Simulation summary

[r2SCAN] MgS4ScY (space group Imma): formation energy from the elements = -2.12 eV atom⁻¹
[r2SCAN] Al3La4 (space group P6/mmm): formation energy from the elements = -0.31 eV atom⁻¹